When MnPtNi$_{2}$ (#123) is calculated with DFT-PBEsol, the calculated band gap is 0.0 eV.
We ran HSE06+D3(BJ) on C7H10O5 (P21) (at 1.5 GPa) and found that its calculated band gap is 6.2 eV.